DFT results

Q: What does hybrid DFT (HSE06) give for ordered CsGa$_{0.5}$Al$_{0.5}$TiO$_4$ (space group P2$_1$)?
A: The calculated smallest direct gap is 6.11 eV and the calculated electronic band gap E$_g$ with SOC included is 6.08 eV.

Task: estimate the DFT (r2SCAN) result for the (0001) facet of Sc2ZrInP2S2 (space group R-3m).
Answer: γ$_{surf}$ 0.06 J m-2